Calculated properties

[PBEsol] α-cristobalite SiO2(101) surface with 4.9 single silanol groups per nm², band of the Sn-O stretch of OH bonded to Sn (the higher in wavenumber of 2 such; one mode per cell) at the reacting site before the step Sn-O-H* + HfCl4 → Sn-O-HfCl3* + HCl (earlier: SnCl4 binds at O-H and loses Cl as HCl, then H2O replaces the grafted group's Cl with OH, releasing HCl (three times)), 1.6 nm² cell (remark: such values missed their lab check in r2SCAN+rVV10): harmonic vibrational frequency = 611 cm-1
[r2SCAN ΔSCF on r2SCAN+rVV10 geometries] clean (110)-oriented In0.5Ga0.5As surface, surface As atom (bonded to 2 Ga and In, and to Cl of the adsorbate; 0.6 Å below the adsorbate-free surface's top heavy atom) beside reacted Cl2 (split into Cl (on In) and Cl (on As)), coverage 0.69 per nm² (remark: its lab check passed, but had no case like this; the alloy is an ordered stand-in; its calibration, in a metal, may not carry over; other products may be lower): BE(As 3d5/2) relative to E_vac of the surface prior to adsorption (single-line experimental calibration) = 46.69 eV
[ωB97M-V/SMD//B3LYP-D4] aqueous cleavage of the Si-O bond of Si(OH)2-O in the ring Si(OH)2O(SiH2O)4 (a cluster model of SiO2) by OH⁻ with N(CH3)4⁺, 3 further explicit waters, etchant at 1 mol/L, its parts already together, associative path (remark: this method missed its lab check): ΔG‡ at 25 °C (maximum rise in G from the reactants or any prior minimum) = 64.7 kJ/mol, lg(k/s⁻¹) per bond from Eyring theory at 25 °C and c(preassociated etchant) = 1 mol/L = 1.5
[ωB97M-V//ωB97X-D3(BJ)] gas-phase dissociation V(O)Et3⁻ → VEt3 + O⁻ (remark: not checked against measurements): 0 K dissociation energy = 6.33 eV
[DD-PBE0 on HSE06 geometries] zinc oxide, magnesium–lithium complex (Mg_Zn–Li_Zn), charge 0, spin 1/2, about Cs symmetry, nucleus: Zn with 4 O at 1.93 to 2.02 Å, 2.02 Å from the atom with the most spin (remark: the isotropic part lacks core polarization): isotropic part of the zinc-67 hyperfine coupling = -19.6 MHz, axial hyperfine parameter b(⁶⁷Zn) (where A∥ = a + 2b) = 2.55 MHz
[DD-PBE0 on HSE06 geometries] argutite (germania), chromium substitutional on germanium (Cr_Ge), charge +1, spin 1/2, about D2h symmetry, nucleus: Ge with 6 O at 1.86 to 1.90 Å, 2.89 Å from the atom with the most spin, mean of 2 alike: germanium-73 quadrupole coupling constant (QCC) = 14.6 MHz, Voronoi spin population of the atom = 0.011 electrons
[HSE06] cubic Mg1 Se4 Zn3 (space group #215), bismuth substitutional on magnesium (Bi_Mg), an ordered alloy (remark: a further charge may be stable): q_min (lowest stable charge state) = 0.00 e
[HISS] near-interfacial O vacancy in the Al2O3/GaAs(001) heterostructure (Ga-terminated substrate), 5.9 Å into the amorphous Al2O3 from interface 2, the lower cation-terminated (001) face of GaAs against Al2O3, at a site bonded to 3 Al (remark: one site in one model; one charge is only metastable; includes a wider rearrangement of the stack; a lower structure may be missing; the same calculation in HSE06 missed its lab check): Fermi level position above the GaAs VBM where the stable charge state changes between +2 and 0 = 1.89 eV
[r²SCAN] amorphous In-Zn oxide (In:Zn = 2:1), O atom (bonded to 4 In; 3.21 Å from the defect) at an O vacancy holding one H (charge +1; as H on metal; the missing O was bonded to 2 In and 1 Zn; nearest metals Zn at 1.8 Å, In at 2.1 Å, In at 2.6 Å, In at 3.7 Å and Zn at 3.8 Å) (remark: such values missed their lab check; a learned potential made the glass; includes a lasting rearrangement of the glass): NQCC C_Q for ¹⁷O = -2.71 MHz, EFG asymmetry parameter η = 0.33
[transition-state theory on HSE06-D3(BJ)//r2SCAN+rVV10] clean AlSb (110) facet, reaction H2S(g) → SH* + H* (dissociative adsorption; SH goes to the Al atom and H to the Sb atom) at two bonded surface atoms (bare Al and bare Sb), 1.61 nm² cell (remark: r2SCAN+rVV10 missed its lab check on barriers): log10(rate/s⁻¹) per free site from the gas at 1 Torr, 400 °C = 3.5, log10(rate/s⁻¹) per free site from the gas at 1 Torr, 550 °C = 3.3, log10(rate/s⁻¹) per free site from the gas at 1 Torr, 700 °C = 3.3, log10 of the surface reaction rate constant in s⁻¹, starting from the adsorbed state, at 400 °C = 6.4, log10 of the surface reaction rate constant in s⁻¹, starting from the adsorbed state, at 550 °C = 7.7, log10 of the surface reaction rate constant in s⁻¹, starting from the adsorbed state, at 700 °C = 8.5
[HSE06] tetragonal zirconium silicate (space group #141), vacancy–fluorine complex (V_O–F_O), charge -2, spin 1/2, about Cs symmetry, nucleus: O with 1 Si at 1.62 Å and 2 Zr at 2.13 to 2.26 Å, 3.88 Å from the atom with the most spin, mean of 2 alike: ¹⁷O principal hyperfine coupling constant (smallest in magnitude) = -7.81 MHz, principal component of A(¹⁷O) with the second-largest magnitude = -7.99 MHz, largest-magnitude principal value of the ¹⁷O hyperfine tensor = -11.9 MHz, core-polarization contribution to the ¹⁷O isotropic hyperfine coupling constant = 0.74 MHz
[PBE0-D3(BJ)/SMD//B3LYP-D4] aqueous Al-N scission with HF2⁻ as the etching species (Al(OH)F(H2O)-NHAl(OH)2(H2O) cluster for AlN), 3 further explicit waters, etchant at 1 mol/L, a path on which the metal first binds the new group (remark: this method missed its lab check; no saddle was found, so a constrained structure stands in for it; includes the metal's uptake of water; the metal may hold too few waters; forms with a further bridge, which can be much lower, were left out): TS3 free energy vs. free reactants (Al-N bond rupture, 25 °C) = -17.9 kJ/mol
[r2SCAN ΔSCF on r2SCAN+rVV10 geometries] clean Pd(111), Si atom (in Cl3Si; bonded to 3 Cl, and to 3 Pd of the surface) of reacted SiCl4 (split into Cl3Si (on Pd) and Cl (on Pd)), coverage 0.95 per nm² (remark: not checked against measurements; other products may be lower): Si 2p3/2 BE shift from Si with 4 bonded Cl neighbors in SiCl4 vapor (WF of the adsorbate-free surface added) = -3.85 eV, Si 2p3/2 binding-energy shift excluding final-state relaxation, with the pre-adsorption surface work function added (reference: Si bonded to 4 Cl in gas-phase SiCl4) = -0.92 eV, final-state (FS) term of the Si 2p3/2 CLS (ref. Si bound to 4 Cl in SiCl4 gas, adsorbate-free surface WF added) = -2.93 eV
[r2SCAN+rVV10] orthorhombic (Pca2_1) Hf0.5Zr0.5O2(001) ferroelectric capacitor with Cr(110) electrodes at zero bias, 8 cation planes thick, ordered alloy, bcc Cr strained to fit the film, abrupt single-domain model, polarization counted from cubic fluorite (remark: not checked against measurements): average out-of-plane polar off-centering of cations relative to anions in the bulk = 0.29 Å
[r²SCAN] molybdenum (space group #229), ordered alloy formed by replacing 1 out of every 16 Mo atoms with Ca, neutral Mo15Ca cell of symmetry Pm-3m, in tension along [100], other stresses relaxed: transverse strain along [010] at 1% tensile strain = -0.3 %, transverse strain along [010] at 2.5% tensile strain = -0.6 %, transverse strain along [010] at 5% tensile strain = -1.2 %, transverse strain along [010] at 7.5% tensile strain = -1.8 %, transverse strain along [010] at 10% tensile strain = -2.5 %, transverse strain along [010] at 12.5% tensile strain = -3.2 %
[ωB97M(2) with measured sublimation enthalpies and rev-vdW-DF2's formation energy of the solid] reaction Ti(N(CH3)2)3Cp(g) + SiH3CH3(g) → TiSi(s) + 3 CH3NCH2(g) + 5/2 C2H4(g) + CH4(g) (remark: the same calculation in ωB97M-V missed its lab check): 298 K reaction enthalpy = 3.45 eV
[a mean-field microkinetic model on optB88-vdW//rev-vdW-DF2 (worse than guessing on published processes)] thermal ALD of TiN on N/Ti-terminated TiN(100) from TiCpCl3, then H2, then NH3, doses: 10 Pa for 2 s then 100 Pa for 10 s then 100 Pa for 10 s, with 5 s purges (remark: this model missed its lab check; the model lacks some of a nitride's states, so a lack of growth may be false; the model has no sink for the precursor's carbon, so any that stays limits growth; no growth of TiN; that may be false, as this functional puts deposition too far uphill): net growth per cycle (GPC) of N at 100 °C = 0.00 atoms/nm², net growth per cycle (GPC) of Ti at 100 °C = 0.00 atoms/nm², net growth per cycle (GPC) of N at 200 °C = 0.00 atoms/nm², net growth per cycle (GPC) of Ti at 200 °C = 0.00 atoms/nm², net growth per cycle (GPC) of N at 300 °C = 0.00 atoms/nm², net growth per cycle (GPC) of Ti at 300 °C = 0.00 atoms/nm²
[r²SCAN] regular Si atom (as a self-trapping site) near the interface of SiO2 on Si(001) (model 4), 1.9 Å into the amorphous SiO2 from interface 1, at a site bonded to 4 O, Fermi level at the VBM of Si (remark: one site in one model; not checked against measurements): formation energy from the neutral site as built, charge 0 = 0.00 eV
[PBEsol on r2SCAN+rVV10 geometries] free-standing (101)-oriented anatase TiO2 film (I41/amd, 6 cation layers thick), 2×1 cell, bare, doped with 1 Si for Ti per 39 Å² cell, dopants in the outermost cation layer (remark: the same calculation in r2SCAN+rVV10 missed its lab check): segregation energy relative to the film center (negative = favorable) = 0.137 eV per Si
[harmonic transition-state theory on optB88-vdW//rev-vdW-DF2] dissociation of adsorbed cyclo[CH(O)CHCHCHCHCH] into cyclo[CCHCHCH(O)CHCH]* and H* on Ir(100) (remark: the same calculation in rev-vdW-DF2 missed its lab check on barriers): 200 °C forward rate constant, log10(k/s⁻¹) = 6.1, 300 °C forward rate constant, log10(k/s⁻¹) = 7.2, 400 °C forward rate constant, log10(k/s⁻¹) = 8.0, log10(k_rev/s⁻¹) at 300 °C, per site at unit coverages = 7.2
[HSE06] aluminum nitride, magnesium–beryllium complex (Mg_Al–Be_Al), in its lowest form at each charge (remark: not checked against measurements): ΔE_form at ε_vol = -1.5% (hydrostatic), q = -1, E_F at VBM = 14 meV, ΔE_form at ε_vol = +1.5% (hydrostatic), q = -1, E_F at VBM = -22 meV, formation energy at -2% (001) biaxial strain relative to the unstrained crystal, charge state -1, Fermi level at the valence band maximum = 278 meV, formation energy at +2% (001) biaxial strain relative to the unstrained crystal, charge state -1, Fermi level at the valence band maximum = -343 meV, E_form(ε = -1%) − E_form(ε = 0), uniaxial σ ∥ [100], q = -1, E_F = E_V, lowest-energy orientation = 54 meV, E_form(ε = +1%) − E_form(ε = 0), uniaxial σ ∥ [100], q = -1, E_F = E_V, lowest-energy orientation = -63 meV
[r2SCAN+rVV10] polar orthorhombic (Pca21) HfO2 with La on 6.25% of the cation sites and Nb on 6.25% of the cation sites, (001) film at -2% biaxial strain, one quasi-random Hf28La2Nb2O64 cell, uniform polarization reversal through the tetragonal structure (remark: not checked against measurements): ferroelectric switching barrier = 56.5 meV per formula unit, energy of the switched state referenced to the as-built state, dopants staying on the same sites = -6.8 meV per formula unit, P_s = ΔP/2 along the c axis = 58.0 μC/cm2
[HSE06-D3(BJ)//r2SCAN+rVV10] fluorinated monoclinic HfO2(-111), with 18.3 F per nm², reaction Hf* + 4 F* + CH3CN(g) → Hf vacancy + HfF4(CH3CN)(g) at a top Hf atom (originally bonded to 6 F; already out on the surface, 6.3 Å from its lattice site), in a rebuilt form of the surface, 1.31 nm² cell (remark: not checked against measurements; the surface has many rebuilt forms, and lower ones may exist; the surface is metastable, as it has a lower form): ΔE_overall per atom removed = 1.67 eV
[rev-vdW-DF2] chlorinated α-Al2O3(0001), with 5.1 terminal Cl and 5.1 bridging OH per nm², band of the antisymmetric Al-O stretch of OH bonded to three Al (7 modes per cell), 1.4 nm² cell (remark: not checked against measurements): surface-normal component of the infrared intensity per cell = 53 km/mol
[HSE06 ΔSCF on r2SCAN+rVV10 geometries] 4H-SiC(0001) surface functionalized with one OH at each top-layer Si site, surface O atom (bonded to H and Si, and to Al of the adsorbate; donating an H bond to O; 0.1 Å above the adsorbate-free surface's top heavy atom) beside intact adsorbed AlMe3, coverage 1.02 per nm² (remark: its lab check passed, but had no case like this; an idealized termination): BE(O 1s) relative to E_vac of the surface prior to adsorption (single-line experimental calibration) = 537.31 eV
[LDA on r2SCAN+rVV10 geometries] orthorhombic (Pca2_1) Hf0.5Zr0.5O2(001) ferroelectric capacitor with Ta-terminated TaN(111) electrodes at zero bias, 8 cation planes thick, ordered alloy, rock-salt TaN strained to fit the film, abrupt single-domain model, polarization counted from cubic fluorite, with 1/2 O added for each outermost cation at its top interface, at the top electrode (remark: the same calculation in r2SCAN+rVV10 missed its lab check; an electrode reconstructed; includes any change in the interface's bonding): change in electron Schottky barrier height on polarization reversal (P away from minus toward the electrode) = -0.38 eV
[RPBE ΔSCF on r2SCAN+rVV10 geometries] clean W(110), surface W atom (bonded to H and 10 W, and to C of the adsorbate; level with the adsorbate-free surface's top heavy atom; one of 2 alike) beside intact adsorbed C2H4, coverage 0.88 per nm² (remark: its lab check passed, but had no case like this): W 4f7/2 core-level binding energy relative to E_F (calibrated against one experimental peak) = 31.21 eV, W 4f7/2 CLS relative to the substrate component = -0.18 eV
[r2SCAN on HSE06 geometries] diamond cubic Si (space group Fd-3m), Au on Si's site next to Sb on Si's site, charge +1, spin 1/2, about Cs symmetry, nucleus: Au with 3 Si at 2.41 to 2.42 Å and 1 Sb at 2.61 Å, part of the defect, 2.42 Å from the atom with the most spin (remark: transition-metal guests' couplings missed their lab check; the ground state is unsure): isotropic HFCC of gold-197 = -38.6 MHz, b(¹⁹⁷Au) (A_∥ = A_iso + 2b) = 17.8 MHz
[r²SCAN] tetragonal Al1 N2 Ti1 (space group #141), S bound to the N vacancy, S next to 3 Al and 3 Ti and 2 N: minimum S-Al distance = 2.19 Å, minimum S-Ti distance = 2.27 Å, minimum S-N distance = 2.84 Å, off-centre distance of sulfur from the closest ideal nitrogen site (vacated) = 0.02 Å
[HSE06 on r2SCAN geometries] a-In–Ga–Zn–O with cation ratio In:Ga:Zn = 2:1:1, metal atom (of those within 4 Å) whose 1s level changes most at an O vacancy (charge +2) (remark: such values missed their lab check; a learned potential made the glass; some sites aren't minima in HSE06; most sites include a lasting rearrangement of the glass): average magnitude of C_Q(⁶⁷Zn) over 12 such Zn sites = 33.7 MHz, 12-site minimum of the magnitude of C_Q = eQV_zz/h for Zn-67 where the atom in question is Zn = 17.8 MHz, ⁶⁷Zn NMR quadrupolar coupling magnitude abs(C_Q), highest of 12 Zn sites = 60.6 MHz, 1σ width of the distribution of zinc-67 quadrupolar coupling (C_Q) magnitudes over 12 Zn sites = 14.0 MHz, mean abs(C_Q) of ⁶⁷Zn over 3 sites coordinated by 3 O = 54.1 MHz, mean abs(C_Q) of ⁶⁷Zn over 8 sites coordinated by 4 O = 27.7 MHz
[HSE06] gallium vacancy near the interface of SiO2 with the (1-100) surface of GaN, 0.6 Å into the GaN from interface 2, at a site bonded to 3 N + 1 O (remark: one site in one model; one charge is only metastable; includes a wider rearrangement of the stack; not converged with the cell's size; this method missed its lab check): Fermi level position above the GaN VBM where the stable charge state changes between 0 and -1 = 3.36 eV, trap depth below the GaN conduction band edge, 0/-1 transition = -0.15 eV, E_t − E_v (0/-1), a-SiO2 = 4.63 eV, separation between the amorphous SiO2 conduction-band edge and the 0/-1 trap level, E_C − E_t = 2.84 eV
[rev-vdW-DF2] CH2CHCHCH2 on Rh(211) with 5.6 preadsorbed O atoms per nm², 1.07 nm² cell (remark: this method missed its lab check on clean surfaces; the layer rearranges into a higher form than its reference, and a lower one may exist; the search may have missed a lower arrangement of the layer): ΔE_ads (negative for stable adsorption) = -2.25 eV, adsorption energy difference from the bare surface (positive if weaker) = 0.63 eV